DFT results

aluminum nitride (AlN) (space group F-43m)
functional: HSE
heat of formation: -1.49 eV per atom
measured: AlN (P63mc): formation enthalpy = -76.1 kcal/mol, or -1.65 eV/atom (298 K, dissociation pressure)

CsSc(CO3)2 (space group R-3m)
functional: HSE
heat of formation: -2.20 eV per atom